r²SCAN predicts that interstitial B at the coincidence interface of Si-terminated CoSi2(111) with Ti(0001) (most stable interstitial site, one solute atom per 0.86 nm², matched at 7:12 surface cells, rotated by 10.9°, Ti strained by -2.2% and -2.2%) (remark: not checked against measurements; an idealized interface, with no sites tried inside the Ti; the partner has distorted; it's nearly two separate defects in one place; the host has moments that may be an artifact; the interface was relaxed in a higher electronic state) has a segregation energy from its most stable form, which pushes one Co off its site into an interstice, in bulk CoSi2 (negative if bound) of -1.89 eV.
RPBE gives interstitial F at the Σ9 (221)[1-10] symmetric tilt grain boundary in fluorite CoSi2 (one solute atom per 1.27 nm²) (remark: not checked against measurements; the two sides sheared, so it depends on the coverage) a segregation energy from its most stable form, which pushes one Co off its site into an interstice, in bulk CoSi2 (negative if bound) (most stable site) of -0.46 eV.
r²SCAN predicts that the B interstitial at the CoSi<sub>2</sub>(111)/3C-SiC(111) coincidence interface with both sides Si-terminated (one solute atom per 1.10 nm², matched at 9:13 surface cells, rotated by 13.9°, SiC strained by 1.5% and 1.5%) (remark: not checked against measurements; an idealized interface, with no sites tried inside the SiC; it's nearly two separate defects in one place) has a segregation energy from its most stable form, which pushes one Co off its site into an interstice, in bulk CoSi2 (negative if bound) (most stable site) of -1.41 eV.